Computed values

Task: estimate the DFT (r2SCAN) result for monoclinic Fr2Li3I2Br3 (space group C2/m).
Answer: average electronic part of the relative permittivity 2.937 and long-wavelength index of refraction (isotropic average) 1.714